Computed values

[detailed balance with unit sticking on optB88-vdW//rev-vdW-DF2] MoOF3 adsorbed on Mo(111) (remark: the same calculation in rev-vdW-DF2 missed its lab check on binding energies; some starts fell apart, so it may be short-lived): log10 of the rate constant for desorption in s⁻¹ at 200 °C = -39.7, log10 of the rate constant for desorption in s⁻¹ at 300 °C = -29.4, log10 of the rate constant for desorption in s⁻¹ at 400 °C = -22.2